DFT results

freestanding HfO2 membrane with (001) faces and 6 cation layers, derived from the tetragonal P42/nmc polymorph, indices referred to a 3.6 × 3.6 × 5.2 Å cell, in-plane lattice parameters optimized, as-cut areas used, clean surfaces by r2SCAN+rVV10 (remark: not checked against measurements; the film left that phase as it relaxed, and what it became depends on the search) → effective CN in cation plane 1, numbered from the surface inward and averaged over both faces 5.2, effective CN in cation plane 2, numbered from the surface inward and averaged over both faces 6.3, effective CN in cation plane 3, numbered from the surface inward and averaged over both faces 6.7
a free-standing (011) film of 8 cation layers cut from polar orthorhombic (Pca21) ZrO2, polar axis c, with 3 × (O replaced by NH) on each face per 38 Å² cell by r2SCAN+rVV10 (remark: not checked against measurements; it may have no barrier to the lower form; only metastable) → ECoN in cation layer 1 (numbered from the positive face of the polarization) 5.5, ECoN in cation layer 2 (numbered from the positive face of the polarization) 6.6, ECoN in cation layer 3 (numbered from the positive face of the polarization) 6.6, ECoN in cation layer 4 (numbered from the positive face of the polarization) 6.3, ECoN in cation layer 5 (numbered from the positive face of the polarization) 6.4, ECoN in cation layer 6 (numbered from the positive face of the polarization) 6.5
Pca2_1 Hf0.5Zr0.5O2 (010) slab in vacuum (8 cation layers), polar c axis, layer-by-layer Hf/Zr ordering, 2 adsorbed H2O per face per 27 Å² surface unit cell by r2SCAN+rVV10 (remark: not checked against measurements) → effective CN in cation plane 1, numbered from the surface inward and averaged over both faces 6.8, effective CN in cation plane 2, numbered from the surface inward and averaged over both faces 6.8, effective CN in cation plane 3, numbered from the surface inward and averaged over both faces 6.8, effective CN in cation plane 4, numbered from the surface inward and averaged over both faces 6.8